First-principles data

| Formula | Symmetry | System | Method | Remark | CBM effective mass [mₑ] | measured |
|---|---|---|---|---|---|---|
| strontium zirconium tin oxide Sr2ZrSnO6 | #123 | - | mBJ | - | 0.37 | - |
| rock-salt PbSe | Fm-3m | -0.8% biaxial strain in the (001) plane | PW91 | - | 0.12 | unstrained PbSe (Fm-3m): electron mass = 0.3 m_e (density-of-states) |
| TiSiO4 (titanium orthosilicate) | #31 | - | GGA-PBEsol | - | 1.15 | - |
| HfGeSi4N8 | #160 | - | r²SCAN | - | 0.36 | - |
| ScAlN2 | Cm | -1% biaxial strain in the (010) plane | GGA-PBEsol | - | 1.10 | - |
| beta-silicon nitride | - | -1.5% uniaxial strain along [0001] | PBE+D3 | doubtful | 0.68 | Si3N4 (amorphous): electron mass = 0.5 m_e (film, approximate value) |
| RuAsP | #31 | - | GGA-PBE | - | 0.76 | - |
| ZnSn3O4 | P4mm | - | LDA | - | 0.53 | - |
| ordered Ge0.1Si0.9 | #160 | - | SCAN | - | 0.27 | - |
| 21R-silicon carbide | - | - | GFN1-xTB (tight binding) | - | 0.57 | SiC (phase not stated): electron mass = 0.6 m_e (mean value) |
| barium lead tin oxide BaPb2Sn3O9 | #123 | +1.5% uniaxial strain along [110] | r²SCAN+rVV10 | - | 0.25 | - |
| chalcopyrite magnesium silicon nitride | #122 | -0.5% uniaxial strain along [001] | GGA-PBE | - | 0.43 | - |
| Cs2SnBr3I3 | R3m | +1% biaxial strain in the (11-20) plane | GGA-PBEsol | - | 0.23 | - |
| GeSi3O8 | C2/m | +2.4% biaxial strain in the (001) plane, other dimensions held | GGA-PBEsol | - | 0.37 | - |
| cesium platinum telluride CsPt2Te3 | #166 | - | LAK | - | 0.28 | - |
| potassium lithium sulfide K5LiS6 | #38 | - | r²SCAN | doubtful: the result may have an error that comes from the set-up or the analysis | 0.56 | - |
| calcium rhenium hydride Ca3ReH7 | #194 | - | GGA-PBEsol | - | 0.92 | - |
| cesium lithium copper oxide CsLi2CuO2 | #139 | - | GGA-PBEsol | - | 0.50 | - |
| yttrium bismuth aluminum oxide Y2BiAlO6 | #225 | - | GGA-PBE | - | 0.57 | - |
| NaInClI | P4/mmm | - | GGA-PBEsol | - | 0.18 | - |
| tetragonal zirconia | - | - | GGA-PBEsol | - | 0.76 | - |
| beta-tridymite silica | - | - | mBJ | - | 0.57 | SiO2 (amorphous): electron mass = 0.5 m_e (film, tunnelling effective mass, thermally grown thin oxide, Fowler-Nordheim tunnelling) |
| lithium bismuth niobium oxide Li2BiNbO6 | #225 | on the lattice of Li2TaNbO6 | WC | - | 0.28 | - |
| M'-type yttrium tantalate | - | -3% biaxial strain in the (100) plane | GGA-PBEsol | - | 1.61 | - |
| ordered Sr0.5Ca0.5GaHF4 | #139 | +2% biaxial strain in the (100) plane | GGA-PBEsol | doubtful | 2.70 | - |
| ordered Hf0.25Ti0.25Zr0.5O2 | #121 | +1.5% uniaxial strain along [001] | GGA-PBE | - | 2.99 | - |
| Mg2H2SnO5 | #44 | - | GGA-PBEsol | - | 0.45 | - |
| LaSO | #64 | +0.75% uniaxial strain along [100] | r²SCAN | - | 0.67 | - |
| calcium titanium tin oxide Ca2TiSnO6 | #123 | at 9 GPa | GGA-PBEsol | - | 0.61 | - |
| ordered W0.5Mo0.5S2 | #187 | +3% biaxial strain in the (0001) plane | MS2 | - | 0.57 | - |
| sodium lithium telluride NaLiTe | #129 | - | GGA-PBEsol | - | 0.20 | - |
| ordered Ba0.5Sr0.5ZrO3 | #123 | +2.4% uniaxial strain along [001], other dimensions held | r²SCAN | - | 0.53 | - |